DFT results

Crystal & Symmetry & Case & Functional & Lowest ω$_{opt}$(Γ) (< 0 if imaginary) [1/cm] \\
\hline
MgTi$_2$Cr & P4/mmm, No. 123 & - & DFT-PBEsol & 117.0 \\
MgAu2ZnSn & P3m1 & on the lattice of MgAu2ZnAl & DFT-r2SCAN & 46.13 \\